Computed values

1. Ga4Cu2YCa (space group Amm2), (110) surface plane, 8.9 Å thin film: DFT-r2SCAN mean NN distance 2.551 Å, film thickness (nucleus to nucleus) 8.055 Å, shortest interatomic distance 2.405 Å